First-principles data

compound, symmetry, case, experiment, theory, result
monoclinic Ba2LaAg5S6, C2/m, Ag_Ba center, -, r2SCAN with HSE06 band edges, ε(0/−) − Ev 0.06 eV; Ec − ε(0/−) 2.19 eV
NiAs-type MoN, -, "(10-10) face, terminated by N over 2 Mo", MoN (phase not stated): work function = 5.33 eV (capacitor top electrode material), DFT-r2SCAN, E_vac − EF 4.29 eV